Calculated properties

Within DD-PBE0, C-site B (BC) in CO3Sr (Imm2) (1-in-8 replacement) is found to have a calculated gap between filled and empty levels of 4.201 eV, a net spin moment of the cell of 1 μB and a largest spin moment on one atom of 0.652 μB.
Ti-site Na (NaTi) in baddeleyite-type O2Ti (1-in-8 replacement) was studied in r2SCAN+D3(BJ), where its net spin moment of the cell equals 3 μB and its largest spin moment on one atom equals 0.677 μB.
Within PBEsol, N5Ti4W (Fmmm) is found to have a calculated band gap of 0.00 eV.
PrAgSb2 (P4/nmm) was studied in HSE06, where its calculated band gap equals 0.00 eV.
Neutral N in an interstitial position (N_i) in C3Nb2Zr (Immm) (30-atom cell, μ_i = μ_i(pure element)) was studied in r²SCAN, where its defect formation energy equals 3.05 eV.
The (010) surface of CaGa4 (C2/m) (12.1 Å film) was studied in SCAN+rVV10, where its density of states within about 0.2 eV of the Fermi level equals 0.359 states/eV per atom.
Within r2SCAN50, B-Nb2O5 (C2/c) is found to have a calculated widest gap near the Fermi level of 7.354 eV and a calculated gap between filled and empty levels of 7.354 eV. In the lab, Nb2O5 (amorphous) shows a band gap of 3.4 eV.
The (010) surface of SmAsTe (Pnma) (4.0 Å film) was studied in PBEsol, where its net moment equals 2.00 μB/atom.
Within r²SCAN, C-site Cl (ClC) (4-fold site) in Al8C3N4 (R-3m) (1-in-12 replacement) is found to have a density of states within about 0.4 eV of the Fermi level of 0.090 states/eV per atom.
The (110) face of Cs3FH2 (I4/mmm) (9.2 Å thick) was studied in PBEsol, where its ionization energy equals 3.01 eV.
C-site P (PC) in CCr2 (R-3m) (14.3% P-doped) was studied in r²SCAN, where its lattice constant a equals 2.864 Å, its lattice constant c equals 12.77 Å, its mean distance from the doped site to its 6 nearest neighbours equals 2.250 Å and its change in volume per atom equals 4.498 %.
Within HISS, Ge-site Si (SiGe) (site 3 of 3) in Ca2Ge4NbPt3 (C222) (1-in-12 replacement) is found to have a density of states within about 0.4 eV of the Fermi level of 0.325 states/eV per atom.
Sr4Pb4S4Te3Se (R3m) was studied in MACE-MPA-0 (machine-learned potential), where its volume equals 31.5 Å³/atom.
Within TM, the (001) face of MoTi2 (I4/mmm) (18.9 Å thick) (remark: doubtful: it includes the strain energy of another functional's geometry) is found to have a surface energy of 1.83 J/m2.
GeO10SiSn2Zn2 (C2) was studied in PBEsol, where its mean electron mass equals 0.29 m_e.
S-site I (IS) (next to 3 Cd and 1 Mn) in Cd4MnS5 (I-4) (1-in-15 replacement) was studied in PBEsol+DMFT, where its largest lasting moment of a d shell in the paramagnet equals 4.816 μB and its largest instantaneous moment of a d shell equals 4.836 μB.
Within MACE-MPA-0 (machine-learned potential), NiPt2Y3 (P4/mmm) is found to have an energy of formation of -0.92 eV/atom.
Ni substituting for Sn in chalcopyrite CdSnP2 (I-42d) (1 in 8) was studied in LDA, where its substitution energy equals 1.28 eV.
In substituting for Zn (7-fold site) in La2Zn6Ge3 (P-62m) (1 in 18) was studied in LDA (remark: doubtful: it includes the strain energy of another functional's geometry), where its substitution energy equals 0.55 eV.
Within r2SCAN+rVV10, the (100) surface of AgTaO3 (P4/mbm) (11.0 Å film) is found to have an ionization energy of 6.38 eV.
MoS3TaTe (Imm2) was studied in rVV10, where its density of states within about 0.4 eV of the Fermi level equals 0.347 states/eV per atom.
A neutral In vacancy defect (VIn) (site 2 of 2) in Ga5In3P8 (Pmm2) (32 atoms per supercell) was studied in PBEsol, where its mean outward shift of the defect site's first shell of neighbours equals -0.278 Å and its largest shift of a host atom equals 0.461 Å.
Within PBEsol, AuBr2ClK4 (P2/m) is found to have a bulk modulus of 15 GPa.
Hf3PtSe8 (C2/m) was studied in LDA, where its calculated smallest direct gap equals 0.342 eV.